First-principles data

Q: What does BEEF-vdW give for C9H7P3 in P-1?
A: The calculated VBM–CBM gap is 1.11 eV.

Task: estimate the DFT-PBEsol result for NbRu4Al in F-43m.
Answer: calculated VBM–CBM gap 0.00 eV